Computed values

monoclinic La2Ti2SiO9 in C2/m, Ca incorporated on the La sublattice (CaLa) (19-fold site), 1 in every 4 substituted by DFT-PBEsol -> net spin magnetization integrated over the cell 1 μ_B, maximum site-projected spin moment 0.384 μ_B
tetragonal SrCa2Zn2(100) surface in I4/mmm, 7.4 Å thick by TM (remark: doubtful: it includes the strain energy of another functional's geometry) -> specific surface energy 0.6 J/m^2
monoclinic CsAuZnSe2 in C2/m by DFT-r2SCAN -> cell parameter a 6.335 Å, b-axis lattice constant 13.82 Å, cell parameter along the c axis 6.690 Å
IrNi2Sb6 in P-31m, (11-20) surface, 13.3 Å film by HISS -> calculated E_gap 0.0 eV
trigonal AlAsSiS in P3m1 by DFT (LDA) -> conduction-band effective mass 0.55 m_0
monoclinic ordered Zn0.625Cd0.375S in Cm by Stillinger-Weber (force field) -> ΔE_mix vs. P63mc ZnS and P63mc CdS 15.84 meV atom⁻¹
orthorhombic NbSe5 in Cmcm by HSE06+D3(BJ) -> calculated E_gap 0.0 eV
trigonal TlMnAsI6 in P312, neutral native Mn interstitial (Mn_i), 27-atom supercell by r2SCAN+rVV10 -> net spin magnetization integrated over the cell 20 μ_B, maximum site-projected spin moment 4.612 μ_B
rhombohedral ordered Zr0.5Ti0.5VN2 in R-3m, P incorporated on the N sublattice (P_N) (next to 3 Ti and 3 Zr), doped with 4.17% phosphorus by optB88-vdW (remark: doubtful: the cells may differ in a second way, such as a distortion that only some of them made, so their differences needn't come from the stated change) -> DOS near EF (about ±0.4 eV) 0.576 states/eV per atom
rhombohedral HfAuN(10-11) surface in R-3m, 12.1 Å thick by DFT-HSE06 (remark: doubtful: it includes the strain energy of another functional's geometry) -> specific surface energy 1.2 J/m^2
Mg2Pd3Cu3 in Pmmm by DFT-HSE06 -> DOS near EF (about ±0.4 eV) 0.184 states/eV per atom
trigonal Pd2CuIn in P3m1, Li incorporated on the Pd sublattice (LiPd) (next to 3 In and 9 Pd), doped with 25% lithium by DFT-HSE06 -> DOS near EF (about ±0.4 eV) 0.310 states/eV per atom
BaCuZn2 in R-3m, (11-20) surface, 6.4 Å film by DFT-r2SCAN -> specific surface energy 0.8 J/m^2
monoclinic YHf2Zr3N6(100) surface in C2/m, 6.9 Å thick by HISS (remark: doubtful: it includes the strain energy of another functional's geometry) -> specific surface energy 1.7 J/m^2
HfZrCSi in P4/mmm, (110) surface, 12.5 Å film by optB86b-vdW -> vacuum work function 4.7 eV
M'-type YTaO4, Sb incorporated on the Ta sublattice (SbTa), 1 in every 4 substituted by SevenNet-l3i5 (machine-learned potential) -> substitution energy 5.3 eV